Simulation summary

| formula | space group | case | method | theoretical lowest direct bandgap [eV] | observed |
|---|---|---|---|---|---|
| 3R-MoSe$_2$ | R3m | atomically thin sheet, 2 ML | revTPSS | 1.490 | bulk MoSe2 (P63/mmc): smallest direct gap 1.57 eV (300 K, A exciton transition energy, exciton binding not added) |
| PbCd2S3 | Imm2 | (100) surface, 4.2 Å film | HSE06@PBE | 3.400 | - |
| (11$\bar{2}$0) trigonal ordered In$_{0.5}$Ga$_{0.5}$P surface | P3m1 | 6.1 Å thick layer | AM05 | 1.385 | bulk In0.5Ga0.5P (alloy, F-43m): band gap 1.98 eV |
| (0 1 0) orthorhombic Ge$_2$N$_2$O surface | Cmc2$_1$ | 11.7 Å thick layer | HSE06@PBE | 2.873 | - |